Simulation summary

With PET-OMAD-S (machine-learned potential), we obtain for Ba5Cl2Br8 [P4/n] (remark: without LO-TO splitting) a highest optical phonon frequency at Γ of 178 1/cm.
With r2SCAN+rVV10, we obtain for 1T-platinum(IV) selenide (+2.4% biaxial strain in the (0001) plane) (remark: doubtful: it relaxed to a cell whose proportions differ from the given one's by over 8%) a N(E) within ~0.2 eV of E_F of 0.184 states/eV per atom, a strain energy per atom of 11.88 meV atom⁻¹ and a mean in-plane stress (negative in compression) of 3.812 GPa.
With PBE, we obtain for O5Sr2Te [C2/c, monoclinic] (remark: doubtful: it includes the strain energy of another functional's geometry) a formation enthalpy of -1.94 eV per atom.
With PBE, we obtain for barium monosilicide (BaSi) [Cmcm, orthorhombic] (at 0.5 GPa) a maximum first-shell bond length around barium of 4.200 Å and a volume change of -1.477 %.
With GLLB-SC, we obtain for Al3InP4 [P-43m, cubic] (+1% biaxial strain in the (001) plane, other dimensions held) an effective mass of electrons of 0.37 mₑ.
With r2SCAN+rVV10, we obtain for NbSSe3W [P3m1, trigonal] (+1% biaxial strain in the (0001) plane) a N(E) within ~0.2 eV of E_F of 0.481 states/eV per atom.
With PBE, we obtain for Hf3Ni2Si3 [Cmcm, orthorhombic] a N(E) within ~0.4 eV of E_F of 0.478 states/eV per atom.
With r2SCAN, we obtain for Cs3ZnBr5 [I4/mcm] an effective mass of electrons of 0.41 mₑ.
With PBE+D3(BJ), we obtain for WMoS2Se2 [P3m1] (+1% uniaxial strain along [11-20]) a mean lateral strain ε_lat of -0.178 %.
With PBEsol, we obtain for InOF [Fddd] (+4.5% shear strain between [100] and [010]) (remark: without LO-TO splitting) a highest optical phonon frequency at Γ of 607 1/cm.
With optB88-vdW, we obtain for AlB5P6 [P-6m2, hexagonal] a theoretical band-gap energy of 0.00 eV.
Calculations on Heusler CuRh2Sn with LDA yield a N(E) within ~0.2 eV of E_F of 0.370 states/eV per atom and a ⟨v_F⟩ of 5.400 10⁵ m/s.
With PET-OMat-S (machine-learned potential), we obtain for a 2D sheet of MoSSe (+1% biaxial strain in its plane) (remark: without LO-TO splitting) a highest optical phonon frequency at Γ of 427 1/cm.
With GW (G0W0 from PBE), we obtain for NbS2Cl2 [C2/m] a theoretical lowest direct band-gap energy E_dir of 2.584 eV.
With MACE-MPA-0+D3(BJ) (machine-learned potential), we obtain for Al2Ga2GeO8 [C2/m, monoclinic] a G_VRH of 81.21 GPa, a VRH-averaged elastic modulus E of 209.7 GPa, a Poisson's ratio (Voigt–Reuss–Hill average) of 0.291, a longitudinal sound speed in the polycrystalline material of 7.646 km/s, a transverse sound velocity v_t of the polycrystalline aggregate of 4.151 km/s and an elastic Debye temperature θ_D of 626.2 K.
With rev-vdW-DF2, we obtain for mercury(II) sulfide (HgS) [Cmcm, orthorhombic] a N(E) within ~0.2 eV of E_F of 0.353 states/eV per atom and a ⟨v_F⟩ of 6.667 10⁵ m/s.
With PBEsol, we obtain for ZrTaCoSi2 [I-4m2] a N(E) within ~0.2 eV of E_F of 0.711 states/eV per atom, a spin polarization around the Fermi energy of -2.43 % and a largest atomic spin magnetic moment of 1.083 μ_B.
Calculations on spinel MgGa2O4 [Fd-3m] (-1% biaxial strain in the (001) plane) with mBJ (remark: doubtful) yield a hole conductivity effective mass (directional harmonic mean) of 1.701 mₑ.
Calculations on MoO5W [I4mm, tetragonal] (at 3 GPa) with r2SCAN yield a V/N of 17.2 Å³/atom.
Calculations on marcasite-type RuAs2 [Pnnm] with SevenNet-0 (machine-learned potential) (remark: without LO-TO splitting) yield a highest optical phonon frequency at Γ of 228 1/cm.
Calculations on AlAsPSb [R3m, rhombohedral] with PBE yield a V/N of 28.4 Å³/atom.
Calculations on Co3GeMoSi3 [R3, rhombohedral] (at 6 GPa) with PBE yield a N(E) within ~0.2 eV of E_F of 0.754 states/eV per atom.
With GW (G0W0 from PBE), we obtain for aurous iodide (AuI) [P42/ncm, tetragonal] (+4.5% biaxial strain in the (001) plane) a theoretical band-gap energy of 2.62 eV.
With HSE06, we obtain for Hf2ZrGeO8 [Pm] a theoretical band-gap energy of 4.53 eV.
As measured, Ga0.5In0.5Sb (alloy, F-43m) at ambient pressure has a band gap of 0.34 eV. With PBEsol, we obtain for CuPt-ordered GaInSb2 [R3m, rhombohedral] (at 8 GPa) (remark: doubtful: the gap is so narrow that the bands may be crossed or inverted) a theoretical lowest direct band-gap energy E_dir of 0.032 eV.
Calculations on GaVCSi [P3m1] with PET-OMat-S (machine-learned potential) yield an elastic tensor component C44 of 23.45 GPa, a Poisson's ratio (Voigt–Reuss–Hill average) of 0.415, a longitudinal sound speed in the polycrystalline material of 5.435 km/s, a transverse sound velocity v_t of the polycrystalline aggregate of 2.075 km/s and an elastic Debye temperature θ_D of 283.7 K.
With PET-OMat-S (machine-learned potential), we obtain for C2VZr [P4/mmm, tetragonal] a lowest Γ-point phonon frequency excluding acoustic modes (imaginary reported as negative) of 203.3 1/cm.
With PBEsol, we obtain for AlCo2CuO4 [C2/m, monoclinic] (at 3 GPa) a N(E) within ~0.2 eV of E_F of 0.356 states/eV per atom.
With PBEsol, we obtain for Sn2CGe [Pmm2] a N(E) within ~0.2 eV of E_F of 0.419 states/eV per atom and a ⟨v_F⟩ of 6.428 10⁵ m/s.
Calculations on GeSi4 [R3m] (-1.5% uniaxial strain along [11-20]) with CHGNet 0.3.0 (machine-learned potential) yield a V/N of 20.9 Å³/atom.
With PBEsol, we obtain for HfN2Zr [Pmmn, orthorhombic] a N(E) within ~0.2 eV of E_F of 0.259 states/eV per atom.
Calculations on Fe2GeMn [Fm-3m, cubic] with PBE (remark: not the ground state) yield a N(E) within ~0.2 eV of E_F of 1.036 states/eV per atom, a ⟨v_F⟩ of 1.345 10⁵ m/s, a spin polarization around the Fermi energy of 94.29 % and a largest atomic spin magnetic moment of 2.539 μ_B.